| crystal | space group | case | theory | remark | result |
|---|---|---|---|---|---|
| Cu2HfTe2S | No. 12 | sulfur vacancy (V(S)), in the growth that favours it most | r2SCAN with HSE06 band edges | - | defect formation energy ΔHD,q (q = +2, EF = EV) 2.31 eV; defect formation energy ΔHD,q (q = +1, EF = EV) 2.49 eV; defect formation energy ΔHD,q (q = 0, EF = EV) 2.29 eV; defect formation energy ΔHD,q (q = -1, EF = EV) 3.06 eV |
| InGa3N4 | Cm | Mg on Ga's site, site 2a at 0.75 0 0.09, in equilibrium with the phases into which the crystal would decompose | r2SCAN with HSE06 band edges | - | formation energy for EF in the middle of the band gap 0.59 eV |
| KSb | P21/c | Te on Sb's site, site 4e at 0.32 0.6 0.29, in the growth that favours it most | r2SCAN+rVV10 with HSE06 band edges | - | defect formation energy ΔHD,q (q = +1, EF = EV) 0.63 eV; defect formation energy ΔHD,q (q = 0, EF = EV) 1.18 eV; defect formation energy ΔHD,q (q = -1, EF = EV) 2.10 eV; defect formation energy ΔHD,q (q = -2, EF = EV) 3.58 eV; defect formation energy ΔHD,q (q = -3, EF = EV) 5.23 eV |
| monoclinic HfO2 | - | fluorine–yttrium defect pair (F(i)–Y(Hf)) | DFT-HSE06 | Y_Hf–F_i(+1) can rearrange into a lower defect; Y_Hf–F_i(+1) is lower with its parts further apart; the host may rearrange around Y_Hf–F_i(+1); a lower state of Y_Hf–F_i(+1) may be missing; Y_Hf–F_i(0) can rearrange into a lower defect; the host may rearrange around Y_Hf–F_i(0); Y_Hf–F_i can rearrange into a lower defect | E(+1/0) - E_VBM 0.51 eV; E_CBM - E(+1/0) 5.17 eV |